Computed values

At the PBEsol level, Mg$_2$Sn$_3$ in R$\bar{3}$m, #166 shows a theoretical E$_g$ of 0.00 eV.

At the HSE06 level, AlB4N5 in I-4m2 (+2% uniaxial strain along [110]) shows a theoretical E$_g$ of 4.55 eV.

At the LDA level, W$_4$Ru in I4/mmm, #139 (using the W$_4$Ag cell parameters) shows a theoretical E$_g$ of 0.00 eV.

At the HSE06 level, Ca$_4$Ir$_2$PdPtZn$_2$ in Cm, #8 shows a theoretical E$_g$ of 0.00 eV.

At the PBEsol+D3(BJ)-ATM level, vacancy-ordered double perovskite cesium hexabromohafnate shows a theoretical E$_g$ of 3.06 eV.

At the r²SCAN level, LaAuPb in P6$_3$mc, #186 shows a theoretical E$_g$ of 0.00 eV.

According to SG4, ordered Mg$_{0.5}$Hg$_{0.5}$Te in P$\bar{4}$m2, #115 has a theoretical E$_g$ of 0.63 eV.

According to DSH, HfZr$_2$TiO$_8$ in Pm, #6 (+3% equibiaxial strain in (001), other strain components zero) has a theoretical E$_g$ of 6.96 eV.

At the r²SCAN level, Mg2Y6Ga3Si in I4mm (-1.6% biaxial strain in the (001) plane) shows a theoretical E$_g$ of 0.00 eV.

At the HSE06 level, ScAuGe in F$\bar{4}$3m, #216 shows a theoretical E$_g$ of 0.53 eV.

According to HSE06, Ti$_4$AlC$_2$As in P$\bar{6}$m2, #187 has a theoretical E$_g$ of 0.00 eV.

Experimentally, CuSeO3 (phase not stated) has a band gap of 3.9 eV. At the HSE06+D3(BJ) level, CuSeO$_3$ (cupric selenite) in P$\bar{1}$, #2 (remark: not the ground state) shows a theoretical E$_g$ of 3.01 eV.

According to DD-r²SCANH, Ra$_2$TlTaO$_6$ in Fm$\bar{3}$m, #225 has a theoretical E$_g$ of 4.21 eV.

At the HSE06 level, RuCu2Al3 in P4/mmm shows a theoretical E$_g$ of 0.00 eV.

At the HSE06 level, Li$_4$AgI$_5$ in R3m, #160 shows a theoretical E$_g$ of 3.70 eV.

According to GW (G₀W₀@r²SCAN), NaAlAsH in P6$_3$mc, #186 (+2% [11$\bar{2}$0] uniaxial strain, lateral dimensions fixed) has a theoretical E$_g$ of 3.04 eV.

At the HSE06+D3(BJ) level, Sr$_2$TeCl$_2$ in P$\bar{3}$m1, #164 shows a theoretical E$_g$ of 3.85 eV.

In the lab, K0.5Bi0.5TiO3 (alloy, P4mm) shows an optical gap of 3.01 eV (ceramic, direct-gap Tauc plot, UV-visible Tauc plot). At the PBE0 level, KBiTi$_2$O$_6$ in P4mm, #99 (remark: doubtful: it relaxed to a cell whose proportions differ from the given one's by over 8%) shows a theoretical E$_g$ of 4.71 eV.

According to HSE06, ScInAl$_2$N$_4$ in C2/m, #12 (at a pressure of 6 GPa) has a theoretical E$_g$ of 3.22 eV.

According to TASK, TiZr$_3$SSe$_7$ in P3m1, #156 (biaxially strained by -0.5% in the (0001) plane) has a theoretical E$_g$ of 0.52 eV.

According to rSCAN, Zr$_2$PdSi$_2$ in P4/mbm, #127 has a theoretical E$_g$ of 0.00 eV.

According to r²SCANh+SOC, In$_2$Ga$_2$AlAs$_5$ in I$\bar{4}$m2, #119 (biaxially strained by +0.8% in the (001) plane) has a theoretical E$_g$ of 1.12 eV.

Measurements on unstrained SiC (6H, P63mc) find a band gap of 2.9 eV (298 K). According to HSE06, 6H-SiC in P63mc (+0.5% biaxial strain in the (10-10) plane) has a theoretical E$_g$ of 2.87 eV.

When HfB (phase not stated) is measured, the band gap is 0 eV (a metal, no gap). At the HSE06 level, FeB-type HfB in Pnma shows a theoretical E$_g$ of 0.00 eV.

According to LDA, MoCu$_2$ in I4/mmm, #139 has a theoretical E$_g$ of 0.00 eV.

According to r²SCAN+rVV10, CaPb$_2$Cl$_6$ in C2/m, #12 has a theoretical E$_g$ of 4.23 eV.

At the DD-r²SCANH level, K$_4$InI$_3$Br$_2$ in C2/m, #12 (+1% [010] uniaxial strain) shows a theoretical E$_g$ of 4.66 eV.

According to r²SCAN+D3(BJ)-ATM, Lu3Zn2Ga in P4/mmm has a theoretical E$_g$ of 0.00 eV.

According to optB88-vdW, Cs$_2$Au$_2$ZrS$_3$Se in P1, #1 has a theoretical E$_g$ of 1.13 eV.

At the WC level, Zr3O4 in I4/mmm shows a theoretical E$_g$ of 0.00 eV.

According to HISS, Ta$_4$GeC$_2$P in P$\bar{6}$m2, #187 has a theoretical E$_g$ of 0.00 eV.

At the HSE06 level, NbRh$_2$Hg in I4/mmm, #139 (biaxially strained by -1% in the (001) plane) shows a theoretical E$_g$ of 0.00 eV.